Computed values

1. CsDyBeTe$_3$(010) (Cmcm): r²SCAN surface energy per unit area 0.21 J/m^2
2. Ag$_8$Ga$_7$AlSe$_8$S$_8$(2$\bar{1}$0) (P1): r²SCAN surface energy per unit area 0.41 J/m^2
3. Y$_2$MnFeO$_6$(111) (P2$_1$/c): r²SCAN surface energy per unit area 1.20 J/m^2
4. Na$_4$CuO$_3$(11$\bar{1}$) (Cc): r²SCAN (remark: perhaps lowered by a distortion) surface energy per unit area 0.62 J/m^2